Simulation summary

r2SCAN+rVV10 gives perovskite SrTiO3 with 4 Ca for Sr in 8 formula units (one quasi-random cell, (001) film at -1% biaxial strain, space group Pm, pseudocubic axes a ≤ b) (remark: not checked against measurements; the perovskite cell's tilts and polarity may come from its cation order; for one orientation of the dopants; the cell is polar, so this may be a frozen ferroelectric's response; omits the quantum motion that keeps real SrTiO3 non-polar; includes local shifts around the defects) an ionic polarization P<sub>ion</sub> (nominal charges) of 16.3 μC/cm².
GGA-PBEsol predicts that SrTiO<sub>3</sub> in the perovskite structure with 1 La and 1 Al substituting for Sr and Ti, respectively, per 8 f.u. (one quasi-random cell, stress-free, space group P1, pseudocubic axes a ≤ b ≤ c) (remark: not checked against measurements; the cell is polar, so this may be a frozen ferroelectric's response; omits the quantum motion that keeps real SrTiO3 non-polar; includes local shifts around the defects) has an ionic polarization P<sub>ion</sub> (nominal charges) of 3.9 μC/cm².
DFT-LDA gives RP Sr<sub>4</sub>Ti<sub>3</sub>O<sub>10</sub> ((001) film clamped to the lattice of SrMoO3, space group Aea2, the ideal Ruddlesden-Popper cell's axes a ≤ b) (remark: not checked against measurements; the cell is polar, so this may be a frozen ferroelectric's response) an ionic polarization P<sub>ion</sub> (nominal charges) of 13.3 μC/cm².
DFT-LDA gives rutile-structured TiO<sub>2</sub> with Ti-site Zr substitution (1 in 8 f.u.) ((001) film at -2% biaxial strain, space group C2, the ideal rutile cell's axes a ≤ b) (remark: not checked against measurements; functionals disagree on whether it's polar; the cell is polar, so this may be a frozen ferroelectric's response; undoped rutile TiO2 comes out much too soft; includes local shifts around the defects) an ionic polarization P<sub>ion</sub> (nominal charges) of 4.2 μC/cm².
r2SCAN+rVV10 predicts that perovskite SrTiO3 with 1 Ba for Sr in 4 formula units ((111) film clamped to the lattice of SrRuO3, space group Pm, pseudocubic axes a ≤ b ≤ c) (remark: not checked against measurements; functionals disagree on how polar it is; for one orientation of the dopants; the cell is polar, so this may be a frozen ferroelectric's response; omits the quantum motion that keeps real SrTiO3 non-polar; includes local shifts around the defects) has an ionic polarization P<sub>ion</sub> (nominal charges) of 13.2 μC/cm².
r2SCAN+rVV10 predicts that defective SrTiO<sub>3</sub> in the perovskite structure with 1 O vacancy and 1 Ti-site Mg per 4 f.u. (lowest arrangement found, stress-free, space group Pm, pseudocubic axes a ≤ b ≤ c) (remark: not checked against measurements; the cell is polar, so this may be a frozen ferroelectric's response; omits the quantum motion that keeps real SrTiO3 non-polar; includes local shifts around the defects) has an ionic polarization P<sub>ion</sub> (nominal charges) of 11.7 μC/cm².
GGA-PBEsol gives NaNbO<sub>3</sub> (perovskite) (stress-free, space group R3c, pseudocubic axes a ≤ b ≤ c) (remark: not checked against measurements; functionals give different space groups; the cell is polar, so this may be a frozen ferroelectric's response) an ionic polarization P<sub>ion</sub> (nominal charges) of 35.2 μC/cm².
GGA-PBEsol gives Sr-site-substituted SrTiO<sub>3</sub> in the perovskite structure (1 Ba per 4 f.u.) ((001) film at -1% biaxial strain, space group P4mm, pseudocubic axes a ≤ b) (remark: not checked against measurements; for one orientation of the dopants; the cell is polar, so this may be a frozen ferroelectric's response; its symmetry isn't settled; omits the quantum motion that keeps real SrTiO3 non-polar; includes local shifts around the defects) an ionic polarization P<sub>ion</sub> (nominal charges) of 18.5 μC/cm².
r2SCAN+rVV10 gives TiO<sub>2</sub>:N (rutile, 2 N_O and 1 V_O in 16 formula units) (lowest arrangement found, stress-free, space group Cm, the ideal rutile cell's axes a ≤ b) (remark: not checked against measurements; the cell is polar, so this may be a frozen ferroelectric's response; undoped rutile TiO2 comes out much too soft; includes local shifts around the defects) an ionic polarization P<sub>ion</sub> (nominal charges) of 9.8 μC/cm².
DFT-LDA gives rutile TiO<sub>2</sub> codoped with 1 Al_Ti and 1 F_O per 16 f.u. (lowest arrangement found, stress-free, space group Cm, the ideal rutile cell's axes a ≤ b) (remark: not checked against measurements; the cell is polar, so this may be a frozen ferroelectric's response; undoped rutile TiO2 comes out much too soft; includes local shifts around the defects) an ionic polarization P<sub>ion</sub> (nominal charges) of 4.1 μC/cm².
r2SCAN+rVV10 gives rutile TiO<sub>2</sub> codoped with 1 Al_Ti and 1 F_O per 8 f.u. (lowest arrangement found, (110) film at +2% biaxial strain, space group P1, the ideal rutile cell's axes a ≤ b) (remark: not checked against measurements; the cell is polar, so this may be a frozen ferroelectric's response; undoped rutile TiO2 comes out much too soft; includes local shifts around the defects) an ionic polarization P<sub>ion</sub> (nominal charges) of 2.2 μC/cm².
r2SCAN+rVV10 predicts that an anatase cell of 8 TiO<sub>2</sub> units with 1 Sr and 2 Ta occupying Ti positions (lowest arrangement found, stress-free, space group P1, the ideal anatase cell's axes a ≤ b) (remark: not checked against measurements; the cell is polar, so this may be a frozen ferroelectric's response; includes local shifts around the defects) has an ionic polarization P<sub>ion</sub> (nominal charges) of 10.4 μC/cm².
GGA-PBEsol predicts that perovskite SrTiO3 ((111) film at -1% biaxial strain, space group P1, pseudocubic axes a ≤ b ≤ c) (remark: not checked against measurements; functionals disagree on whether it's polar; the soft mode is very sensitive to the pseudopotentials; the cell is polar, so this may be a frozen ferroelectric's response; its symmetry isn't settled; omits the quantum motion that keeps real SrTiO3 non-polar) has an ionic polarization P<sub>ion</sub> (nominal charges) of 6.3 μC/cm².
DFT-LDA gives La-doped rutile TiO<sub>2</sub> with 1 La replacing Ti and 1 interstitial H per 16 formula units (lowest arrangement found, stress-free, space group P1, the ideal rutile cell's axes a ≤ b) (remark: not checked against measurements; the rutile cell is partly reconstructed; the rutile cell can't hold a distortion that may lower it; the cell is polar, so this may be a frozen ferroelectric's response; undoped rutile TiO2 comes out much too soft; includes local shifts around the defects) an ionic polarization P<sub>ion</sub> (nominal charges) of 10.0 μC/cm².
GGA-PBEsol gives defective CaTiO<sub>3</sub> in the perovskite structure with 1 O vacancy and 1 Ti-site Mg per 8 f.u. (lowest arrangement found, stress-free, space group P1, pseudocubic axes a ≤ b ≤ c) (remark: not checked against measurements; the cell is polar, so this may be a frozen ferroelectric's response; includes local shifts around the defects) an ionic polarization P<sub>ion</sub> (nominal charges) of 6.5 μC/cm².
DFT-LDA gives Mg/Ta-substituted BaTiO<sub>3</sub> in the perovskite structure (1 Ti-site Mg and 2 Ti-site Ta per 8 f.u.) (lowest arrangement found, stress-free, space group Cm, pseudocubic axes a ≤ b ≤ c) (remark: not checked against measurements; the cell is polar, so this may be a frozen ferroelectric's response; includes local shifts around the defects) an ionic polarization P<sub>ion</sub> (nominal charges) of 11.2 μC/cm².
GGA-PBEsol predicts that rutile-structured TiO<sub>2</sub> with Ti-site Zr substitution (1 in 8 f.u.) ((110) film clamped to the lattice of MoO2, space group Cm, the ideal rutile cell's axes a ≤ b) (remark: not checked against measurements; for one orientation of the dopants; the cell is polar, so this may be a frozen ferroelectric's response; undoped rutile TiO2 comes out much too soft; includes local shifts around the defects) has an ionic polarization P<sub>ion</sub> (nominal charges) of 5.2 μC/cm².
r2SCAN+rVV10 gives Sr-site-substituted SrTiO<sub>3</sub> in the perovskite structure (2 Ca per 8 f.u.) (one quasi-random cell, stress-free, space group Pmm2, pseudocubic axes a ≤ b ≤ c) (remark: not checked against measurements; the perovskite cell's tilts and polarity may come from its cation order; the cell is polar, so this may be a frozen ferroelectric's response; omits the quantum motion that keeps real SrTiO3 non-polar; includes local shifts around the defects) an ionic polarization P<sub>ion</sub> (nominal charges) of 14.8 μC/cm².
r2SCAN+rVV10 predicts that Al-doped anatase TiO<sub>2</sub> with 2 Al substituting for Ti and 1 oxygen vacancy per 8 formula units (lowest arrangement found, (101) film at -2% biaxial strain, space group P-1, the ideal anatase cell's axes) (remark: not checked against measurements; the anatase cell is partly reconstructed; an anion lies between two sites, so this means little; functionals give different space groups; for one orientation of the dopants; includes local shifts around the defects) has an ionic polarization P<sub>ion</sub> (nominal charges) of 0.0 μC/cm².
r2SCAN+rVV10 gives (Mg, Ta) co-doped rutile TiO<sub>2</sub> with 1 Mg and 2 Ta on Ti sites in 8 formula units (lowest arrangement found, stress-free, space group Imm2, the ideal rutile cell's axes a ≤ b) (remark: not checked against measurements; functionals disagree on how polar it is; the cell is polar, so this may be a frozen ferroelectric's response; undoped rutile TiO2 comes out much too soft; includes local shifts around the defects) an ionic polarization P<sub>ion</sub> (nominal charges) of 5.9 μC/cm².
DFT-LDA predicts that perovskite CaTiO<sub>3</sub> with 2 Y substituting for Ca and 1 Ca vacancy per 8 formula units (lowest arrangement found, stress-free, space group Pm, pseudocubic axes a ≤ b ≤ c) (remark: not checked against measurements; the perovskite cell's tilts and polarity may come from its cation order; the cell is polar, so this may be a frozen ferroelectric's response; includes local shifts around the defects) has an ionic polarization P<sub>ion</sub> (nominal charges) of 17.2 μC/cm².
DFT-LDA predicts that Ca-doped anatase TiO<sub>2</sub> with 1 Ca substituting for Ti and 1 oxygen vacancy per 16 formula units (lowest arrangement found, stress-free, space group Pm, the ideal anatase cell's axes a ≤ b) (remark: not checked against measurements; functionals give different space groups; the cell is polar, so this may be a frozen ferroelectric's response; includes local shifts around the defects) has an ionic polarization P<sub>ion</sub> (nominal charges) of 1.0 μC/cm².
DFT-LDA predicts that a coherent rutile TiO<sub>2</sub>/ZrO<sub>2</sub> multilayer with periodic (100) stacking (2 and 2 cation planes in turn, stress-free, space group Pc, the ideal rutile cell's axes) (remark: not checked against measurements; the cell is polar, so this may be a frozen ferroelectric's response; undoped rutile TiO2 comes out much too soft) has an ionic polarization P<sub>ion</sub> (nominal charges) of 20.4 μC/cm².
r2SCAN+rVV10 gives Ti-site-substituted SrTiO<sub>3</sub> in the perovskite structure (1 Zr per 4 f.u.) ((111) film at -2% biaxial strain, space group P1, pseudocubic axes a ≤ b ≤ c) (remark: not checked against measurements; for one orientation of the dopants; the cell is polar, so this may be a frozen ferroelectric's response; omits the quantum motion that keeps real SrTiO3 non-polar; includes local shifts around the defects) an ionic polarization P<sub>ion</sub> (nominal charges) of 7.5 μC/cm².
r2SCAN+rVV10 predicts that perovskite SrTiO3 with 1 In for Ti and 1 F for O in 4 formula units (lowest arrangement found, stress-free, space group P1, pseudocubic axes a ≤ b ≤ c) (remark: not checked against measurements; the cell is polar, so this may be a frozen ferroelectric's response; omits the quantum motion that keeps real SrTiO3 non-polar; includes local shifts around the defects) has an ionic polarization P<sub>ion</sub> (nominal charges) of 7.5 μC/cm².
DFT-LDA gives Sr-site-substituted SrTiO<sub>3</sub> in the perovskite structure (1 Cd per 4 f.u.) (stress-free, space group Amm2, pseudocubic axes a ≤ b ≤ c) (remark: not checked against measurements; functionals disagree on how polar it is; the cell is polar, so this may be a frozen ferroelectric's response; omits the quantum motion that keeps real SrTiO3 non-polar; includes local shifts around the defects) an ionic polarization P<sub>ion</sub> (nominal charges) of 4.5 μC/cm².
DFT-LDA gives defective BaTiO<sub>3</sub> in the perovskite structure with 1 Ba vacancy and 2 Ti-site Ta per 8 f.u. (lowest arrangement found, stress-free, space group Cm, pseudocubic axes a ≤ b ≤ c) (remark: not checked against measurements; the cell is polar, so this may be a frozen ferroelectric's response; includes local shifts around the defects) an ionic polarization P<sub>ion</sub> (nominal charges) of 13.7 μC/cm².
GGA-PBEsol predicts that Ti-site-substituted CaTiO<sub>3</sub> in the perovskite structure (3 Hf per 8 f.u.) (one quasi-random cell, stress-free, space group P1, pseudocubic axes a ≤ b ≤ c) (remark: not checked against measurements; the cell is polar, so this may be a frozen ferroelectric's response; includes local shifts around the defects) has an ionic polarization P<sub>ion</sub> (nominal charges) of 6.4 μC/cm².
DFT-LDA gives a coherent rutile TiO<sub>2</sub>/SnO<sub>2</sub> multilayer with periodic (110) stacking (1 and 1 cation planes in turn, stress-free, space group Pm, the ideal rutile cell's axes a ≤ b) (remark: not checked against measurements; the cell is polar, so this may be a frozen ferroelectric's response; undoped rutile TiO2 comes out much too soft) an ionic polarization P<sub>ion</sub> (nominal charges) of 17.1 μC/cm².
GGA-PBEsol gives Al-substituted rutile TiO<sub>2</sub> (16-f.u. supercell, 2 Al_Ti, 1 oxygen vacancy) (lowest arrangement found, (101) film at +2% biaxial strain, space group P1, the ideal rutile cell's axes) (remark: not checked against measurements; the rutile cell can't hold a distortion that may lower it; for one orientation of the dopants; the cell is polar, so this may be a frozen ferroelectric's response; undoped rutile TiO2 comes out much too soft; includes local shifts around the defects) an ionic polarization P<sub>ion</sub> (nominal charges) of 10.9 μC/cm².
r2SCAN+rVV10 gives perovskite CaTiO3 with 1 Mg for Ca in 8 formula units (stress-free, space group Pm, pseudocubic axes a ≤ b ≤ c) (remark: not checked against measurements; the cell is polar, so this may be a frozen ferroelectric's response; includes local shifts around the defects) an ionic polarization P<sub>ion</sub> (nominal charges) of 12.5 μC/cm².
GGA-PBEsol gives anatase TiO2 with 1 S for O in 8 formula units (stress-free, space group P1, the ideal anatase cell's axes a ≤ b) (remark: not checked against measurements; functionals give different space groups; the cell is polar, so this may be a frozen ferroelectric's response; includes local shifts around the defects) an ionic polarization P<sub>ion</sub> (nominal charges) of 14.2 μC/cm².